formula  space group  theory  formation enthalpy [eV per atom]  expt.
Cs5KAsI3  P2_1/m, #11  DFT-r2SCAN  -1.23  -
lanthanum fluoride (LaF3)  Pmmn, #59  DFT-r2SCAN  -4.41  LaF3 (P-3c1): formation enthalpy -405 kcal/mol (298 K)